* monoclinic NbNi6Zn5 (space group P2/m, #10): DFT-r2SCAN unscreened intraband plasma energy 2.85 eV, minimum Drude plasma frequency over polarization directions 2.37 eV, ħω of the lowest plasmon 14.22 eV, −ε_1/ε_2 at 633 nm 0.04, solar-weighted absorptance of an optically thick sample 40 %, visible light transmittance of a 10 nm film 19 %
* orthorhombic Sc6Ru2Bi (space group Immm, #71): DFT-r2SCAN unscreened intraband plasma energy 1.63 eV, minimum Drude plasma frequency over polarization directions 1.51 eV, ħω of the lowest plasmon 12.70 eV, solar-weighted absorptance of an optically thick sample 46 %, visible light transmittance of a 10 nm film 25 %, hyperbolic bandwidth 0.00 eV
* LiNiCo2F8 (space group Cmmm): r2SCAN+U unscreened intraband plasma energy 0.40 eV, minimum Drude plasma frequency over polarization directions 0.26 eV, ħω of the lowest plasmon 0.39 eV, threshold photon energy ħω_ib for interband absorption 1.74 eV, width of the transparency window above the plasmon 1.35 eV, solar-weighted absorptance of an optically thick sample 93 %
* tetragonal YHf2In4 (space group I4/mmm, #139): DFT-r2SCAN unscreened intraband plasma energy 3.67 eV, minimum Drude plasma frequency over polarization directions 3.22 eV, ħω of the lowest plasmon 13.28 eV, solar-weighted absorptance of an optically thick sample 46 %, visible light transmittance of a 10 nm film 24 %, hyperbolic bandwidth 0.00 eV
* Zr2RhZn (space group Amm2): DFT-r2SCAN unscreened intraband plasma energy 2.78 eV, minimum Drude plasma frequency over polarization directions 1.69 eV, ħω of the lowest plasmon 14.79 eV, −ε_1/ε_2 at 633 nm 0.20, solar-weighted absorptance of an optically thick sample 40 %, visible light transmittance of a 10 nm film 25 %
* CaHf2Ir3 (space group P4/mmm): DFT-r2SCAN unscreened intraband plasma energy 4.43 eV, minimum Drude plasma frequency over polarization directions 3.51 eV, ħω of the lowest plasmon 12.90 eV, −ε_1/ε_2 at 633 nm 0.39, solar-weighted absorptance of an optically thick sample 43 %, visible light transmittance of a 10 nm film 38 %
* monoclinic Ca3ZnGa3 (space group C2/m, #12): DFT-r2SCAN unscreened intraband plasma energy 3.18 eV, minimum Drude plasma frequency over polarization directions 2.45 eV, ħω of the lowest plasmon 12.39 eV, −ε_1/ε_2 at 633 nm 0.30, solar-weighted absorptance of an optically thick sample 43 %, visible light transmittance of a 10 nm film 30 %
* SrPdAl9 (space group P63/mmc): DFT-r2SCAN unscreened intraband plasma energy 4.37 eV, minimum Drude plasma frequency over polarization directions 4.18 eV, ħω of the lowest plasmon 14.54 eV, −ε_1/ε_2 at 633 nm 0.40, solar-weighted absorptance of an optically thick sample 30 %, visible light transmittance of a 10 nm film 12 %
* La2Sn5 (space group Cmmm): DFT-r2SCAN unscreened intraband plasma energy 3.46 eV, minimum Drude plasma frequency over polarization directions 2.46 eV, ħω of the lowest plasmon 13.68 eV, −ε_1/ε_2 at 633 nm 0.44, solar-weighted absorptance of an optically thick sample 31 %, visible light transmittance of a 10 nm film 21 %
* orthorhombic Nd2Co3Al9 (space group Cmcm, #63): DFT-r2SCAN unscreened intraband plasma energy 2.60 eV, minimum Drude plasma frequency over polarization directions 1.90 eV, ħω of the lowest plasmon 16.09 eV, solar-weighted absorptance of an optically thick sample 48 %, visible light transmittance of a 10 nm film 18 %, hyperbolic bandwidth 0.00 eV
* Mg5In3 (space group Cmmm): DFT-r2SCAN unscreened intraband plasma energy 7.51 eV, minimum Drude plasma frequency over polarization directions 7.26 eV, ħω of the lowest plasmon 11.45 eV, −ε_1/ε_2 at 633 nm 1.5, solar-weighted absorptance of an optically thick sample 16 %, visible light transmittance of a 10 nm film 15 %
* rhombohedral La2Co3Si (space group R-3m, #166): DFT-r2SCAN unscreened intraband plasma energy 3.95 eV, minimum Drude plasma frequency over polarization directions 3.54 eV, ħω of the lowest plasmon 14.35 eV, solar-weighted absorptance of an optically thick sample 42 %, visible light transmittance of a 10 nm film 18 %, hyperbolic bandwidth 0.00 eV
* Ti3PtO (space group Cmcm): DFT-r2SCAN unscreened intraband plasma energy 3.10 eV, minimum Drude plasma frequency over polarization directions 2.35 eV, ħω of the lowest plasmon 9.59 eV, −ε_1/ε_2 at 633 nm 0.10, solar-weighted absorptance of an optically thick sample 40 %, visible light transmittance of a 10 nm film 21 %
* tetragonal SrPd4BiAs2 (space group P4/mmm, #123): DFT-r2SCAN unscreened intraband plasma energy 4.60 eV, minimum Drude plasma frequency over polarization directions 4.16 eV, ħω of the lowest plasmon 13.10 eV, −ε_1/ε_2 at 633 nm 0.16, solar-weighted absorptance of an optically thick sample 44 %, visible light transmittance of a 10 nm film 40 %
* Tb3Ru2Ge3 (space group Cmcm): DFT-r2SCAN unscreened intraband plasma energy 2.17 eV, minimum Drude plasma frequency over polarization directions 1.74 eV, ħω of the lowest plasmon 16.65 eV, solar-weighted absorptance of an optically thick sample 51 %, visible light transmittance of a 10 nm film 32 %, hyperbolic bandwidth 0.00 eV
* orthorhombic PdI2Br (space group Pmmn, #59): r2SCAN+rVV10 unscreened intraband plasma energy 3.28 eV, minimum Drude plasma frequency over polarization directions 1.41 eV, ħω of the lowest plasmon 3.48 eV, width of the transparency window above the plasmon 1.18 eV, −ε_1/ε_2 at 633 nm 0.55, solar-weighted absorptance of an optically thick sample 47 %